Simulation summary

r²SCAN predicts that MgRhIr2AlGe (space group Pnma) has a shear modulus G of 86 GPa and a Young's modulus of 227 GPa.